We ran r²SCAN on Cr3Si (space group Pm-3n, no. 223) and found that its shear modulus is 160 GPa and its Young's modulus is 353 GPa. In the lab, Cr3Si (Pm-3n) shows a shear modulus of 137 GPa and a Young's modulus of 350 GPa.